{"compound": "Cs₄As₂O₅", "space_group": "Cm, monoclinic", "method": "r²SCAN+rVV10", "electrons per atom (filled shells, Cs 5p)": 5.9, "band centre from the valence band top (filled shells, Cs 5p) [eV]": -7.96, "electrons per atom (filled shells, As 4s)": 1.2, "band centre from the valence band top (filled shells, As 4s) [eV]": -7.26, "electrons per atom (filled shells, As 4p)": 1.9, "band centre from the valence band top (filled shells, As 4p) [eV]": -3.58}
{"compound": "Ca₇RuN₆", "space_group": "Pbcn, orthorhombic", "method": "DFT-r2SCAN", "field gradient Vzz (Ru) [×10²¹ V/m²]": -4.25, "field gradient's asymmetry (Ru)": 0.74, "quadrupole coupling size (Ru) [MHz]": 47.2, "highest NQR line (Ru) [MHz]": 13.0}
{"compound": "C₁₄H₁₀Cl₂Fe₂O₄Si", "space_group": "C2/c, monoclinic", "method": "r²SCAN+rVV10", "quadrupole coupling size (Cl) [MHz]": 34.7, "highest NQR line (Cl) [MHz]": 17.4}
{"compound": "ScHf3Co2", "space_group": "Pmc21", "method": "DFT-r2SCAN", "states at the Fermi level [per eV per atom]": 0.78}
{"compound": "Ag2Au2In", "space_group": "C2/c", "method": "DFT-r2SCAN", "field gradient Vzz (Ag) [×10²¹ V/m²]": 1.95, "field gradient's asymmetry (Ag)": 0.83, "field gradient Vzz (In) [×10²¹ V/m²]": -1.37, "field gradient's asymmetry (In)": 0.10, "quadrupole coupling size (In) [MHz]": 25.6, "highest NQR line (In) [MHz]": 4.26}
{"compound": "PbTe", "space_group": "Cm, monoclinic", "method": "r²SCAN+SOC", "valence spin splitting [meV]": 170, "conduction spin splitting [meV]": 560}
{"compound": "Li₄Ce₃ZrSe₈", "space_group": "R-3m, rhombohedral", "method": "DFT-r2SCAN", "formation energy [eV per atom]": -1.80}
{"compound": "Pd5Sn3", "space_group": "Cmmm", "method": "DFT-r2SCAN", "interband ε2 (0.5 eV)": 50, "interband ε2 (0.75 eV)": 32, "interband ε2 (1 eV)": 24, "interband ε2 (1.25 eV)": 20, "interband ε2 (1.5 eV)": 20, "interband ε2 (2 eV)": 15}